Calculated properties

Within MS2, cassiterite (SnO2) is found to have a harmonic mean of the directional hole effective masses of 1.434 m₀.